First-principles data

CuAu-I ordered InGaAs2 in P-4m2, tin substitutional on indium next to an indium monovacancy, In and Ga in alternate (001) planes (the real alloy is mostly random), charge -2, atom: As with 2 Ga at 2.45 Å and 1 In at 2.61 Å, 2.2 Å from the defect
functional: r2SCAN meta-GGA
ground-state partial charge on arsenic from Bader analysis: -0.54 e
Bader charge difference Δq of As (defective minus pristine crystal): 0.15 e